Calculated properties

crystal, case, functional, remark, BE(Ru 3d5/2) relative to the Fermi edge with single-line experimental calibration [eV], Ru 3d5/2 chemical shift referenced to the substrate's own Ru 3d5/2 line [eV]
"(2×2)-O/Ru(0001) (0.25 ML, hcp hollow)", "surface Ru atom (bonded to H, O and 9 Ru; 1.2 Å below the adsorbate-free surface's top heavy atom) beside reacted PhSH (split into C6H5S (on O and Ru) and H (on Ru)), coverage 0.99 per nm²", RPBE ΔSCF on r2SCAN+rVV10 geometries, "its lab check passed, but had no case like this; other products may be lower", 280.10, 0.11